Computed values

Task: estimate the SevenNet-0 (machine-learned potential) result for Zn3InO4 in I-42m, no. 121 (remark: without LO-TO splitting).
Answer: highest-frequency Γ mode without LO–TO splitting 436 1/cm

Task: estimate the HSE result for ThCdNAs in R-3m, no. 166 (uniaxial [11-20] strain of +0.75%) (remark: without LO-TO splitting).
Answer: highest-frequency Γ mode without LO–TO splitting 555 1/cm